DFT results

[r2SCAN+SOC] triclinic Al9Ir3Mo7Pt3W2 (space group P1) (remark: doubtful: it includes the strain energy of another functional's geometry): Mo3IrPtAl3–W3IrPtAl3 mixing energy (P3 endmembers as reference) = 0.636 meV/atom